Computed values

bilayer of GaSe-type Ga2SSe (Se-Ga-Ga-S from the bottom) on SnS2 in AbC AbbA stacking, anion positions in capital letters, lowest plane first, strained to remove the lattice mismatch by DFT (LDA) (remark: not checked against measurements) => valence band maximum relative to the vacuum above -6.159 eV, conduction band minimum relative to the vacuum above -5.510 eV
otherwise H-saturated Ge(110), reaction Br* + H* → HBr(g) (recombinative desorption) at two top atoms that face each other across a trough (Ge-Br and Ge-H), A = 1.36 nm² per surface cell by HSE06-D3(BJ)//r²SCAN+rVV10 (remark: r2SCAN+rVV10 missed its lab check on barriers; no saddle was found) => activation barrier 2.68 eV, overall barrier (largest rise from any state to a later one, desorption included) 2.68 eV
otherwise clean AlN(10-10), reaction GaCl2* → GaCl* + Cl* (decomposition of an adsorbed fragment; the group's Cl moves to a surface Al atom that is three or more bonds from its site, and its Ga atom bonds to a surface N atom that is two bonds from its site) at two bonded surface atoms (Al-H and N-GaCl2), 1.23 nm² cell by r²SCAN+rVV10 (remark: the initial surface has a lower form; the surface rearranged as it relaxed) => zero-point correction to the reaction energy -0.02 eV
cubic RuSi (space group Pm-3m), Sb on the Si site by DFT-r2SCAN (remark: not checked against measurements) => solution energy (against bulk Sb and bulk Si) 3.05 eV
reaction NiCp(NO)* → Ni(cyclo[CCHCHCHCH])(NO)* + H* on Al/Ni-terminated NiAl(110) precovered with 22.4 Ni per nm², in-plane cell area 0.94 nm² by harmonic transition-state theory on rev-vdW-DF2 (remark: this method missed its lab check on clean surfaces' barriers; the surface itself rearranges; the layer rearranges into a higher form than its reference, and a lower one may exist; an adsorbed state may be short-lived; may be too fast, as any rise to the separated fragments isn't counted) => log10 of the forward rate constant in s⁻¹ (200 °C) 4.8, log10 of the forward rate constant in s⁻¹ (300 °C) 6.3, log10 of the forward rate constant in s⁻¹ (400 °C) 7.3
a bilayer of GaSe-type Ga2SSe (S-Ga-Ga-Se from the bottom) on HfS2 in AbC BaaB stacking, sites lettered from the bottom, anions in capitals, strained to a common lattice by rev-vdW-DF2 with spin-orbit coupling (remark: not checked against measurements) => valence band maximum relative to the vacuum above (at Γ) -5.939 eV, share of the valence band maximum on layer 1 from the bottom 0.00 %, share of the valence band maximum on layer 2 from the bottom 100 %, conduction band minimum relative to the vacuum above (at M) -5.094 eV, share of the conduction band minimum on layer 1 from the bottom 99 %, share of the conduction band minimum on layer 2 from the bottom 1 %
single adatom of Hf at a step of type A (square microfacet) on Ir(111) by transition-state theory on r²SCAN+rVV10 (remark: this method missed its lab check on barriers) => rate per path of hopping on the terrace (25 °C) 52000 s⁻¹, rate per path of hopping on the terrace (100 °C) 1.8e+06 s⁻¹, rate per path of hopping on the terrace (250 °C) 9.8e+07 s⁻¹, rate per path of hopping on the terrace (400 °C) 9e+08 s⁻¹
amorphous In-Zn oxide (In:Zn = 1:3), O atom (bonded to 2 In and 2 Zn; 2.86 Å from the defect) at interstitial H (charge -1; as H on metal; nearest metals In at 1.8 Å, Zn at 2.5 Å, Zn at 2.6 Å, Zn at 2.7 Å and Zn at 3.2 Å) by LAK on r²SCAN geometries (remark: such values missed their lab check; a learned potential made the glass; usually not the lowest form at this charge) => quadrupole coupling C_Q of ¹⁷O -2.37 MHz
R3m γ-InSe with 3.12% Zn_In (Zn concentration 5.3×10²⁰ cm⁻³), bulk layered material, dopants in the neutral charge state, periodically repeated, on the site beside 3 Se and 1 In below the midplane of its layer (along z), pristine-host r2SCAN+rVV10 cell, 3m point symmetry, without SOC by r²SCAN on r²SCAN+rVV10 geometries (remark: not checked against measurements; another form is close in energy, and other methods may prefer it) => Fermi level below the valence band edge 0.288 eV, Fermi level below the conduction band edge 1.058 eV
HCOOH* dissociation to CHOH* and O* on the Mo(321) surface at a Cp precoverage of 2.4 nm⁻², in-plane cell area 1.67 nm² by rev-vdW-DF2 (remark: this method missed its lab check on clean surfaces' barriers; the layer has a lower arrangement that the search missed; the clean surface's cell may differ in width) => energy of the transition state less that on the clean surface, both relative to the gas -0.06 eV
hydroxylated α-cristobalite SiO2(101) (single silanols, 4.9 OH/nm²), reaction Y-O-H* + Zr(NMe2)4 → Y-O-Zr(NMe2)3* + HNMe2 (next cycle's ligand exchange; following O-H* + YCp3 → O-Y(C5H5)2* + CpH and then O-Y(C5H5)2* + H2O → O-Y(C5H5)(OH)* + CpH and then O-Y(C5H5)(OH)* + H2O → O-Y(OH)2* + CpH; the grafted Y is bonded to three O and one OH of the surface), in-plane supercell area of 1.63 nm² by transition-state theory on r²SCAN+rVV10 (remark: this method missed its lab check on barriers; a barrierless path may exist; a lower path may exist; a surface group had already gained or lost an atom, unlike in the equation; the starting fragment isn't quite the equation's) => log10 of the rate constant of crossing the barrier in s⁻¹ (from the adsorbed state, 100 °C) 7.7, log10 of the rate constant of crossing the barrier in s⁻¹ (from the adsorbed state, 200 °C) 8.8, log10 of the rate constant of crossing the barrier in s⁻¹ (from the adsorbed state, 300 °C) 9.6, log10 of the rate constant of crossing the barrier in s⁻¹ (from the adsorbed state, 400 °C) 10.1
Ti2N (space group P42/mnm), K on Ti's site, rich limits set by the pure elements or spontaneous vacancies, ignoring other compounds by DFT-r2SCAN (remark: not checked against measurements) => solution energy (Ti-rich, K from bulk K) 6.81 eV, solution energy (N-rich, K from bulk K) 4.61 eV
free-standing Hf0.5Zr0.5O2 slab (parent phase: polar orthorhombic Pca21, orientation: (011), cation layers: 8), [001] polar axis, layer-by-layer Hf/Zr ordering, biaxial strain ε = -3%, adsorbate-free by r²SCAN+rVV10 (remark: not checked against measurements; it may have no barrier to the lower form; only metastable) => effective coordination number in cation layer 1 (counted from the polarization's positive face) 4.6, effective coordination number in cation layer 2 (counted from the polarization's positive face) 5.9, effective coordination number in cation layer 3 (counted from the polarization's positive face) 6.2, effective coordination number in cation layer 4 (counted from the polarization's positive face) 6.6, effective coordination number in cation layer 5 (counted from the polarization's positive face) 6.6, effective coordination number in cation layer 6 (counted from the polarization's positive face) 6.7
oxygen vacancy near the HfO2/Ge(001) interface, 0.2 Å into the amorphous HfO2 from interface 2, the lower (001) face of Ge against HfO2, at a site bonded to 2 Ge + 1 Hf by TASK (remark: one site in one model; includes a wider rearrangement of the stack; the carrier is trapped on other atoms nearby; the same calculation in HSE06 missed its lab check) => effective correlation energy U (charge 0) 3.13 eV
BN (space group F-43m), C on B's site next to C on B's site, charge -1, spin 1/2, about C1 symmetry, nucleus: B with 4 N at 1.55 to 1.61 Å, 2.65 Å from the atom with the most spin by DFT-HSE06 (remark: this charge is never the stable one; the sign means little, as η is near 1) => quadrupole coupling eQVzz/h of ¹¹B 0.48 MHz, field-gradient asymmetry η 0.92
Mg adatom on Ag(111) by r²SCAN+rVV10 (remark: this method missed its lab check on barriers) => hopping diffusion barrier in the easiest direction 0.039 eV